Computed values

[rev-vdW-DF2//r²SCAN+rVV10] Cl-passivated Ge(110), neutral N atom on Ge's site, 1.36 nm² cell (remark: r2SCAN+rVV10 missed its lab check; includes the strain of a crowded layer): segregation energy from the sixth atomic layer to the second atomic layer (negative if favourable) = -0.68 eV, segregation energy from the sixth atomic layer to the third atomic layer (negative if favourable) = -0.21 eV, segregation energy from the sixth atomic layer to the fourth atomic layer (negative if favourable) = -0.11 eV, segregation energy from the sixth atomic layer to the top atomic layer, with that site's Cl gone to the gas as ½ Cl2 (negative if favourable) = -0.64 eV
[ωB97M-V//r²SCAN+rVV10] amorphous form of HfF4, ligand transfer F* + SnCl4 → Cl* + SnFCl3, which hands Cl to a top Hf atom (originally bonded to 6 F), 1.39 nm² cell (remark: r2SCAN+rVV10 missed its lab check on barriers; a higher saddle may lie on the way; a lower path may exist; one site of one small amorphous model): activation barrier (from the adsorbed state) = 0.35 eV, transition-state energy (relative to the separated reactants) = -0.50 eV, reverse barrier (from the adsorbed products) = 0.01 eV, overall barrier (largest rise from any state to a later one, desorption included) = 1.39 eV
[RPBE//r²SCAN+rVV10] hydroxylated α-cristobalite SiO2(101) with 4.9 single silanols per nm², etch step (*O)3Si(OH) + HF(g) + NH3(g) → (*O)2SiF(OH) + *OH + NH3(g) (HF breaking the Si-O back bond, with NH3 as the proton's relay), 1.63 nm² cell (remark: r2SCAN+rVV10 missed its lab check on barriers; a barrierless path may exist; a higher saddle may lie on the way; other bonds change too; the saddle covers only a later part of the step): activation barrier (from the adsorbed state) = 1.42 eV
[ωB97M-V//ωB97X-D3(BJ)] gas-phase dissociation MoO2H(iPr-amd)⁻ → MoO2(iPr-amd) + H⁻, iPr-amd: N,N'-diisopropylacetamidinato (remark: not checked against measurements): dissociation energy at 0 K = 2.71 eV
[HSE06 on r²SCAN geometries] amorphous-phase Ga2O3, Ga atom (bonded to 5 O; 3.34 Å from the defect) at an O vacancy holding two H (charge +2; as one H on metal and a hydroxyl; the missing O was bonded to 3 Ga; nearest metals Ga at 1.9 Å, Ga at 2.3 Å, Ga at 2.5 Å, Ga at 2.7 Å and Ga at 2.9 Å) (remark: such values missed their lab check; a learned potential made the glass): quadrupole coupling C_Q of ⁷¹Ga = 9.9 MHz
[DLPNO-CCSD(T)/CBS//B3LYP-D4 plus ωB97M-V/SMD solvation with no outer waters] [Au(C3H4N2)(OH)](aq) + C3H3N2⁻(aq) ⇌ [Au(C3H3N2)2]⁻(aq) + H2O, ligand, in any protonation state: imidazole (remark: the same calculation in ωB97M-V/SMD missed its lab check; the method's mean absolute error on like measurements is 9.5 log units): log10 of the binding constant at 25 °C = 11.5
[r2SCAN] hexagonal Ti [P63/mmc, No. 194], freestanding nanowire (growth direction [0001], diameter 1.07 nm), 24 atoms per repeat, 300 K, current along the wire, by projection on atomic spheres (remark: magnetic here, unlike the bulk, perhaps spuriously; functionals differ widely on its moments): share of the ballistic conductance (on the undercoordinated atoms) = 80.0 %
[r²SCAN with a full core hole] amorphous phase of In-Ga-Zn-O with 3:2:1 cation stoichiometry, O atom (neighbours Ga at 1.92 Å (which has 3 O), In at 2.13 Å (6 O), In at 2.16 Å (5 O); 3.0 Å from the defect) at an O vacancy (charge 0; the missing O was bonded to 3 In and 1 Ga; nearest metals Ga at 1.4 Å, In at 1.8 Å, In at 2.3 Å, In at 2.9 Å and Ga at 3.7 Å), 1 eV broadening, energy scale calibrated to ZnO's measured peak (remark: such values missed their lab check; a learned potential made the glass; the structure isn't a minimum in HSE06): onset of the O K-edge absorption (where the cross-section reaches 0.25 Mb) = 531.57 eV, centroid of the O K-edge absorption (over 528 to 548 eV) = 538.43 eV, peak energy of the O K-edge absorption (1st of 3 peaks) = 533.2 eV, peak energy of the O K-edge absorption (2nd of 3 peaks) = 536.2 eV, peak energy of the O K-edge absorption (3rd of 3 peaks) = 538.5 eV